Simulation summary

Calculations on a Si atom occupying an As lattice site (SiAs) (site 3 of 8) in rhombohedral ordered In$_{0.625}$Al$_{0.375}$As (R3m, no. 160) (site fraction 1/24) with SevenNet-0 (machine-learned potential) yield a substitution energy of 1.1 eV.

With DFT (r2SCAN), we obtain for tetragonal PtCo$_{2}$Si$_{2}$ (P4/mbm, no. 127) a density of states within about 0.2 eV of the Fermi level of 0.556 states/eV per atom.

Calculations on orthorhombic Cu$_{5}$Sc$_{6}$Mg (Cmmm, no. 65) with DFT (PBEsol) yield a formation energy of -0.2 eV per atom.

With DFT (PBEsol), we obtain for the (1 0 0) surface plane of monoclinic InPd$_{4}$Pt$_{2}$ (C2/m, no. 12) (8.6-Å-thick slab) a computed band gap of 0.0 eV.

With DFT (r2SCAN), we obtain for the (1 1 0) surface plane of L21 AlCo$_{2}$Ta (8.3-Å-thick slab) a mean distance to the nearest neighbour of 2.489 Å, a distance between the film's outermost nuclei of 6.400 Å and a shortest distance between two atoms of 2.442 Å.

Calculations on tetragonal Nb$_{4}$BaO$_{6}$ (P4/mmm, no. 123) with r2SCAN+SOC yield a density of states within about 0.4 eV of the Fermi level of 0.233 states/eV per atom.

Calculations on the (0 0 1) surface plane of monoclinic RhAsP (P2$_{1}$/c, no. 14) (8.2-Å-thick slab) with r2SCAN+rVV10 yield a work function of 5.1 eV.

Calculations on the (1 0 0) surface plane of tetragonal Pd$_{5}$Fe$_{4}$ (I4/mmm, no. 139) (8.0-Å-thick slab) with optB88-vdW (remark: doubtful: it includes the strain energy of another functional's geometry) yield a surface energy of 2.0 J/m².

With DFT (r2SCAN), we obtain for the (0 0 1) surface plane of monoclinic CoRh$_{4}$ (C2/m, no. 12) (11.2-Å-thick slab) a density of states within about 0.2 eV of the Fermi level of 1.393 states/eV per atom, a spin polarisation near the Fermi level of 3.06 % and a largest spin moment on one atom of 2.127 μB.

Calculations on monoclinic ordered Ba$_{0.5}$Sr$_{0.5}$Mg$_{2}$Ti$_{2}$O$_{7}$ (Cm, no. 8) with rigid-ion Morse (force field) yield a volume of 12 Å³ per atom.

Calculations on the (110) surface of HfPdNi (I4mm) (9.3 Å film) with hybrid DFT (HSE06) yield a computed band gap of 0.0 eV.

Calculations on tetragonal MgCaBa$_{6}$ (I4/mmm, no. 139) with DFT (PBEsol) yield a formation energy of 0.0 eV per atom.

With DFT (r2SCAN), we obtain for the (11-20) surface of TaMoSi2C4 (P3m1) (4.7 Å film) a surface energy of 2.1 J/m².

Calculations on a Ga atom occupying a Zn lattice site (GaZn) (site 1 of 2) in monoclinic Zn$_{2}$Sr$_{2}$As$_{3}$ (C2/m, no. 12) (site fraction 1/12) with hybrid DFT (HSE06) yield a computed widest gap near the Fermi level of 0.487 eV and a computed gap between filled and empty levels of 0.000 eV.

With LDA (VWN), we obtain for MgBeSnPbP4 (I-4) (remark: doubtful: it includes the strain energy of another functional's geometry) an energy of mixing from MgBeSn2P4 and MgBePb2P4 in the I-4 structure of 6.225 meV/atom.

With PET-OMAD-S (machine-learned potential), we obtain for monoclinic ordered PbS$_{0.25}$Se$_{0.25}$Te$_{0.5}$ (Cm, no. 8) a lowest optical phonon at the zone centre (negative if imaginary) of 27.01 cm⁻¹.

Calculations on a Co atom occupying a Fe lattice site (CoFe) in tetragonal InFeHf$_{2}$ (P4/mmm, no. 123) (Co doping level: 25%) with PBEsol+DMFT yield a largest lasting moment of a d shell in the paramagnet of 0.595 μB and a largest instantaneous moment of a d shell of 1.707 μB.

With MS1, we obtain for the (1 0 0) surface plane of tetragonal FeLaCN (P4/nmm, no. 129) (9.0-Å-thick slab) a density of states within about 0.2 eV of the Fermi level of 0.454 states/eV per atom.

Calculations on a two-dimensional (2D) nanosheet of monoclinic ordered Sn$_{0.6}$Ge$_{0.4}$S$_{0.4}$Se$_{1.6}$ (Cm, no. 8) (layer number N = 1) with HSE06+D3 yield a mean distance to the nearest neighbour of 2.558 Å, a height between the outermost atoms of 3.225 Å, a lattice constant a of 3.687 Å and a lattice constant b of 31.94 Å.

With BEEF-vdW, we obtain for ZrTiNi4Te6 (Pm) a formation energy of -0.5 eV per atom.

With r2SCAN+rVV10, we obtain for tetragonal ZnCoHfSc (P4mm, no. 99) a density of states within about 0.2 eV of the Fermi level of 0.559 states/eV per atom, a mean Fermi velocity of 3.507 10⁵ m/s, a spin polarisation near the Fermi level of 14.89 % and a largest spin moment on one atom of 1.441 μB.

With HISS, we obtain for a film, in (10-11) orientation, of yttrium disilicide (thickness ≈ 8 Å) (remark: doubtful) a density of states within about 0.2 eV of the Fermi level of 0.259 states/eV per atom.

With rMS-RPBEl, we obtain for a two-dimensional (2D) nanosheet of monoclinic HfSSe (C2/c, no. 15) (2-layer) a hole mass (harmonic mean over directions) of 0.231 m_e.

With hybrid DFT (HSE06), we obtain for an Au atom occupying a Pd lattice site (AuPd) in monoclinic Cu$_{4}$Pd (C2/m, no. 12) (site fraction 1/6) a substitution energy of 0.4 eV.